First-principles data

monoclinic As2 Nb1(20-1) slab (C2/m)
functional: r2SCAN
surface energy per unit area: 1.10 J m-2

monoclinic Mg2 O7 Ta2(11-1) slab (C2/m)
functional: r2SCAN
surface energy per unit area: 1.02 J m-2

orthorhombic Ru2 Si1 (Pnma)
functional: r2SCAN
crystal density: 9.81 g cm⁻³
energy above the convex hull of competing phases: 39 meV atom⁻¹
E_coh: 6.15 eV/atom
Fermi-level density of states: 0.73 per eV per atom
lab value: density 9.75 g/cm³ (orthorhombic)

cubic Ga2 In6 O8 Pt1 (Fm-3m)
functional: Boltzmann equation in r2SCAN
fraction of the phonon thermal conductivity carried by interband tunneling at 300 K (r2SCAN BTE): 4.00 %
anisotropy factor κ_lat(max)/κ_lat(min) at T = 300 K from the BTE with the r2SCAN meta-GGA: 1.00
lowest directional κ_L at 300 K (r2SCAN, phonon BTE): 11.53 W m-1 K-1
mean phonon Γ/ω (r2SCAN, 300 K): 2.1 %
κ_l,avg (300 K, phonon BTE, r2SCAN): 11.53 W m-1 K-1